First-principles data

Crystal & System & Theory & Result \\
\hline
an isolated pair of neutral Nb and La atoms & lowest electronic state found & scalar-relativistic r2SCAN & highest occupied orbital eigenvalue ε$_{H}$ at 0.8 Å -4.17 eV; highest occupied orbital eigenvalue ε$_{H}$ at 0.9 Å -3.81 eV; highest occupied orbital eigenvalue ε$_{H}$ at 1 Å -3.90 eV; highest occupied orbital eigenvalue ε$_{H}$ at 1.1 Å -4.65 eV; highest occupied orbital eigenvalue ε$_{H}$ at 1.2 Å -4.28 eV; highest occupied orbital eigenvalue ε$_{H}$ at 1.3 Å -3.85 eV \\
neutral Mn atom interacting with a neutral Sb atom in vacuum & lowest-energy electronic state found & scalar-relativistic r2SCAN & highest occupied orbital eigenvalue ε$_{H}$ at 0.3 Å -6.41 eV; highest occupied orbital eigenvalue ε$_{H}$ at 0.35 Å -3.16 eV; highest occupied orbital eigenvalue ε$_{H}$ at 0.4 Å -4.77 eV; highest occupied orbital eigenvalue ε$_{H}$ at 0.45 Å -6.24 eV; highest occupied orbital eigenvalue ε$_{H}$ at 0.5 Å -4.85 eV; highest occupied orbital eigenvalue ε$_{H}$ at 0.6 Å -3.98 eV \\
an isolated pair of neutral B and Ta atoms & lowest electronic state found & scalar-relativistic r2SCAN & highest occupied orbital eigenvalue ε$_{H}$ at 0.15 Å -5.04 eV; highest occupied orbital eigenvalue ε$_{H}$ at 0.2 Å -4.57 eV; highest occupied orbital eigenvalue ε$_{H}$ at 0.25 Å -5.81 eV; highest occupied orbital eigenvalue ε$_{H}$ at 0.3 Å -6.04 eV; highest occupied orbital eigenvalue ε$_{H}$ at 0.35 Å -5.93 eV; highest occupied orbital eigenvalue ε$_{H}$ at 0.4 Å -5.01 eV \\
neutral Sn atom interacting with a neutral Cs atom in vacuum & lowest-energy electronic state found & scalar-relativistic r2SCAN & highest occupied orbital eigenvalue ε$_{H}$ at 2.4 Å -2.70 eV; highest occupied orbital eigenvalue ε$_{H}$ at 2.6 Å -2.80 eV; highest occupied orbital eigenvalue ε$_{H}$ at 2.8 Å -3.00 eV; highest occupied orbital eigenvalue ε$_{H}$ at 3 Å -3.13 eV \\
neutral Hf atom interacting with a neutral Ir atom in vacuum & lowest-energy electronic state found & scalar-relativistic r2SCAN & highest occupied orbital eigenvalue ε$_{H}$ at 1.6 Å -3.62 eV; highest occupied orbital eigenvalue ε$_{H}$ at 1.8 Å -3.82 eV; highest occupied orbital eigenvalue ε$_{H}$ at 2 Å -4.06 eV \\
neutral Tc atom interacting with a neutral Ta atom in vacuum & lowest-energy electronic state found & scalar-relativistic r2SCAN & highest occupied orbital eigenvalue ε$_{H}$ at 0.8 Å -3.26 eV; highest occupied orbital eigenvalue ε$_{H}$ at 0.9 Å -3.41 eV; highest occupied orbital eigenvalue ε$_{H}$ at 1 Å -3.49 eV; highest occupied orbital eigenvalue ε$_{H}$ at 1.1 Å -3.56 eV; highest occupied orbital eigenvalue ε$_{H}$ at 1.2 Å -3.66 eV; highest occupied orbital eigenvalue ε$_{H}$ at 1.3 Å -3.73 eV \\
neutral Sc atom interacting with a neutral Kr atom in vacuum & lowest-energy electronic state found & scalar-relativistic r2SCAN & highest occupied orbital eigenvalue ε$_{H}$ at 2 Å -2.85 eV; highest occupied orbital eigenvalue ε$_{H}$ at 2.2 Å -3.05 eV; highest occupied orbital eigenvalue ε$_{H}$ at 2.4 Å -3.19 eV; highest occupied orbital eigenvalue ε$_{H}$ at 2.6 Å -3.15 eV; highest occupied orbital eigenvalue ε$_{H}$ at 2.8 Å -3.27 eV; highest occupied orbital eigenvalue ε$_{H}$ at 3 Å -3.37 eV \\
an isolated pair of neutral O and V atoms & lowest electronic state found & scalar-relativistic r2SCAN & highest occupied orbital eigenvalue ε$_{H}$ at 0.4 Å -3.12 eV; highest occupied orbital eigenvalue ε$_{H}$ at 0.45 Å -3.15 eV; highest occupied orbital eigenvalue ε$_{H}$ at 0.5 Å -3.16 eV; highest occupied orbital eigenvalue ε$_{H}$ at 0.6 Å -3.08 eV; highest occupied orbital eigenvalue ε$_{H}$ at 0.7 Å -2.94 eV; highest occupied orbital eigenvalue ε$_{H}$ at 0.8 Å -2.99 eV \\
neutral S atom interacting with a neutral W atom in vacuum & lowest-energy electronic state found & scalar-relativistic r2SCAN & highest occupied orbital eigenvalue ε$_{H}$ at 0.6 Å -4.28 eV; highest occupied orbital eigenvalue ε$_{H}$ at 0.7 Å -4.05 eV; highest occupied orbital eigenvalue ε$_{H}$ at 0.8 Å -4.39 eV; highest occupied orbital eigenvalue ε$_{H}$ at 0.9 Å -4.49 eV; highest occupied orbital eigenvalue ε$_{H}$ at 1 Å -4.59 eV; highest occupied orbital eigenvalue ε$_{H}$ at 1.1 Å -3.67 eV \\
neutral I atom interacting with a neutral Ir atom in vacuum & lowest-energy electronic state found & scalar-relativistic r2SCAN & highest occupied orbital eigenvalue ε$_{H}$ at 0.4 Å -3.29 eV; highest occupied orbital eigenvalue ε$_{H}$ at 0.45 Å -6.49 eV; highest occupied orbital eigenvalue ε$_{H}$ at 0.5 Å -6.77 eV; highest occupied orbital eigenvalue ε$_{H}$ at 0.6 Å -2.57 eV; highest occupied orbital eigenvalue ε$_{H}$ at 0.7 Å -3.92 eV; highest occupied orbital eigenvalue ε$_{H}$ at 0.8 Å -4.74 eV \\
neutral Ca atom interacting with a neutral Tl atom in vacuum & lowest-energy electronic state found & scalar-relativistic r2SCAN & highest occupied orbital eigenvalue ε$_{H}$ at 0.7 Å -3.73 eV; highest occupied orbital eigenvalue ε$_{H}$ at 0.8 Å -2.75 eV; highest occupied orbital eigenvalue ε$_{H}$ at 0.9 Å -3.40 eV; highest occupied orbital eigenvalue ε$_{H}$ at 1 Å -3.41 eV; highest occupied orbital eigenvalue ε$_{H}$ at 1.1 Å -3.35 eV; highest occupied orbital eigenvalue ε$_{H}$ at 1.2 Å -3.23 eV \\
neutral Sc atom interacting with a neutral I atom in vacuum & lowest-energy electronic state found & scalar-relativistic r2SCAN & highest occupied orbital eigenvalue ε$_{H}$ at 0.6 Å -4.27 eV; highest occupied orbital eigenvalue ε$_{H}$ at 0.7 Å -4.54 eV; highest occupied orbital eigenvalue ε$_{H}$ at 0.8 Å -5.07 eV; highest occupied orbital eigenvalue ε$_{H}$ at 0.9 Å -4.17 eV; highest occupied orbital eigenvalue ε$_{H}$ at 1 Å -2.92 eV; highest occupied orbital eigenvalue ε$_{H}$ at 1.1 Å -3.90 eV \\